First-principles data

compound & space group & case & functional & remark & formation energy [eV] \\
\hline
B1 scandium mononitride & - & neutral Sc vacancy (VSc), nitrogen-rich, 32 atoms/cell & PBEsol & - & 5.47 \\
HfZrO3S & Pmm2 & neutral S vacancy (VS), relative to the pure elements, supercell of 24 atoms & MACE-MPA-0 (machine-learned potential) & - & 3.35 \\
CdTe (cadmium telluride) & P3m1 & neutral Te vacancy (VTe), cadmium-rich, 36 atoms/cell & MACE-MPA-0 (machine-learned potential) & - & 1.62 \\
beta-tin-type InSb & I-4m2 & neutral In vacancy, 32-atom cell, Sb-rich & PET-OMat-S (machine-learned potential) & - & 0.65 \\
Cd3ZnSe2Te2 & P3m1 & neutral Cd antisite on the Se site (CdSe) (next to 1 Cd and 3 Zn), relative to the pure elements, supercell of 32 atoms & r2SCAN & - & 3.48 \\
PbSi2Ge3 & P3m1 & neutral Ge interstitial (Ge_i), relative to the pure elements, supercell of 24 atoms & PBE & - & 0.88 \\
SnSi3C4 & P3m1 & neutral Sn vacancy (VSn), relative to the pure elements, supercell of 32 atoms & PBEsol & - & 4.45 \\
ZrPtSSe3 & P3m1 & neutral S antisite on the Se site (SSe) (site 2 of 3), relative to the pure elements, supercell of 24 atoms & SCAN & doubtful: it includes the strain energy of another functional's geometry & -0.48 \\